Simulation summary

RPBE predicts that a coherent epitaxial Ni film on Au(111) (remark: the same calculation in r2SCAN+rVV10 missed its lab check on wetting) has an energy per atom to add ML 1, referenced to strain-free bulk metal (negative if wetting) of 1.00 eV, a layer-resolved formation energy per atom, ML 2, relative to unstrained bulk metal of 0.24 eV, a layer-resolved formation energy per atom, ML 3, relative to unstrained bulk metal of 0.47 eV, an areal energy cost of depositing the first monolayer from the bulk metal (negative if favorable) of 2.09 J/m2, a cohesive energy per atom of the first monolayer on the substrate, including film–substrate bonding, vs. free atoms (positive = bound) of 3.14 eV and an energy per film atom to move the first monolayer from on top of the substrate to just below its top layer of -0.64 eV. RPBE gives pseudomorphic Ta on Rh(111) (remark: the same calculation in r2SCAN+rVV10 missed its lab check on wetting) an energy per atom to add ML 1, referenced to strain-free bulk metal (negative if wetting) of 0.27 eV, a layer-resolved formation energy per atom, ML 2, relative to unstrained bulk metal of 0.26 eV, a layer-resolved formation energy per atom, ML 3, relative to unstrained bulk metal of 0.47 eV, an areal energy cost of depositing the first monolayer from the bulk metal (negative if favorable) of 0.66 J/m2, a cohesive energy per atom of the first monolayer on the substrate, including film–substrate bonding, vs. free atoms (positive = bound) of 7.21 eV and an energy per film atom to move the first monolayer from on top of the substrate to just below its top layer of -1.03 eV. rev-vdW-DF2 predicts that a coherent epitaxial Nb film on Ir(100) (remark: the same calculation in r2SCAN+rVV10 missed its lab check on wetting) has an energy per atom to add ML 1, referenced to strain-free bulk metal (negative if wetting) of -0.53 eV, a layer-resolved formation energy per atom, ML 2, relative to unstrained bulk metal of -0.13 eV, a layer-resolved formation energy per atom, ML 3, relative to unstrained bulk metal of 0.20 eV, an areal energy cost of depositing the first monolayer from the bulk metal (negative if favorable) of -1.15 J/m2 and an energy per film atom to move the first monolayer from on top of the substrate to just below its top layer of -0.78 eV. GGA-PBEsol gives a coherent epitaxial Ir film on Pd(110) (remark: the same calculation in r2SCAN+rVV10 missed its lab check on wetting) an energy per atom to add ML 1, referenced to strain-free bulk metal (negative if wetting) of 1.09 eV, a layer-resolved formation energy per atom, ML 2, relative to unstrained bulk metal of -0.29 eV, a layer-resolved formation energy per atom, ML 3, relative to unstrained bulk metal of 0.20 eV, an areal energy cost of depositing the first monolayer from the bulk metal (negative if favorable) of 1.64 J/m2, a cohesive energy per atom of the first monolayer on the substrate, including film–substrate bonding, vs. free atoms (positive = bound) of 7.29 eV and an energy per film atom to move the first monolayer from on top of the substrate to just below its top layer of -0.68 eV.